ordered W0.5Mo0.5SiC2 (P3m1) by PBEsol => lowest ω_opt(Γ) (< 0 if imaginary) 65.94 1/cm
Sc4In2O (I4/mmm) by SevenNet-0 (machine-learned potential) (remark: doubtful: it relaxed to a cell whose proportions differ from the given one's by over 8%) => lowest ω_opt(Γ) (< 0 if imaginary) -36.88 1/cm
Mg4La2NiAu (Amm2) by MACE-MPA-0 (machine-learned potential) => lowest ω_opt(Γ) (< 0 if imaginary) 62.68 1/cm
Ca5RhPd4 (P4/mmm) by SevenNet-l3i5 (machine-learned potential) => lowest ω_opt(Γ) (< 0 if imaginary) 37.67 1/cm
SrNiAl2 (Cmcm) by PBEsol => lowest ω_opt(Γ) (< 0 if imaginary) 82.43 1/cm
Mn4FePtNi4 (P4/m) by r²SCAN => lowest ω_opt(Γ) (< 0 if imaginary) 91.04 1/cm
FeRhCo2 (I-4m2) by PBEsol => lowest ω_opt(Γ) (< 0 if imaginary) 159.8 1/cm
FeCo4Ge (C2/m) by PBEsol => lowest ω_opt(Γ) (< 0 if imaginary) 154.2 1/cm
BeZn3S4 (I-42m) by PBEsol => lowest ω_opt(Γ) (< 0 if imaginary) 100.5 1/cm
ordered Rb0.5Na0.5HgBr3 (R-3) by PET-OMat-S (machine-learned potential) => lowest ω_opt(Γ) (< 0 if imaginary) 26.78 1/cm
VIr8 (I4/mmm) by MACE-MPA-0 (machine-learned potential) => lowest ω_opt(Γ) (< 0 if imaginary) 96.97 1/cm
Co3Pt2NiSi3 (P3m1) by SevenNet-0 (machine-learned potential) => lowest ω_opt(Γ) (< 0 if imaginary) 65.02 1/cm
W4Mo3 (C2/m) by EAM (force field) => lowest ω_opt(Γ) (< 0 if imaginary) 98.32 1/cm
Ti3CrRu4 (P4/mmm) by PBEsol => lowest ω_opt(Γ) (< 0 if imaginary) 87.80 1/cm
Ta2NiAl3 (P63/mmc) by PBEsol => lowest ω_opt(Γ) (< 0 if imaginary) 112.6 1/cm
Nb4CuGaC2 (P-6m2) by MACE-MPA-0 (machine-learned potential) => lowest ω_opt(Γ) (< 0 if imaginary) 61.43 1/cm
InSb3S2Te4 (P1) by rVV10 => lowest ω_opt(Γ) (< 0 if imaginary) 30.51 1/cm
ZrW4Mo5 (P4/mmm) by EAM (force field) => lowest ω_opt(Γ) (< 0 if imaginary) 55.80 1/cm
PdNi2 (P-3m1) by PET-OMat-S (machine-learned potential) => lowest ω_opt(Γ) (< 0 if imaginary) 59.73 1/cm
Co3Al4 (R3m) by MEAM (force field) (remark: doubtful: it relaxed to a cell whose proportions differ from the given one's by over 8%) => lowest ω_opt(Γ) (< 0 if imaginary) 79.57 1/cm
Sc4AsS3 (I4/mmm) by PBEsol => lowest ω_opt(Γ) (< 0 if imaginary) 111.3 1/cm
Ta4CoSi (I422) by PBEsol => lowest ω_opt(Γ) (< 0 if imaginary) 90.53 1/cm
Cs2LiSb (Cmcm) by PBEsol => lowest ω_opt(Γ) (< 0 if imaginary) 35.83 1/cm
Fe8Ir (I4/mmm) by PET-OMat-S (machine-learned potential) => lowest ω_opt(Γ) (< 0 if imaginary) 106.7 1/cm
PtCu5Zn6 (Immm) by MACE-MPA-0 (machine-learned potential) => lowest ω_opt(Γ) (< 0 if imaginary) 68.06 1/cm
ZrSe2I2 (C2/m) by rVV10 => lowest ω_opt(Γ) (< 0 if imaginary) 43.09 1/cm
CaScSe2 (P4/mmm) by PBEsol => lowest ω_opt(Γ) (< 0 if imaginary) 87.70 1/cm
MgPd8 (I4/mmm) by PET-OMat-S (machine-learned potential) => lowest ω_opt(Γ) (< 0 if imaginary) 113.7 1/cm
Sc6Ru5Co (Immm) by MACE-MPA-0 (machine-learned potential) => lowest ω_opt(Γ) (< 0 if imaginary) 108.3 1/cm
ordered In0.2Al0.8As0.6Sb0.4 (C2) by PBEsol => lowest ω_opt(Γ) (< 0 if imaginary) 68.74 1/cm
Mn5Co2 (C2/c) by MACE-MPA-0 (machine-learned potential) => lowest ω_opt(Γ) (< 0 if imaginary) 104.5 1/cm
YHf2Zr3N6 (C2/m) by SevenNet-l3i5 (machine-learned potential) => lowest ω_opt(Γ) (< 0 if imaginary) 102.6 1/cm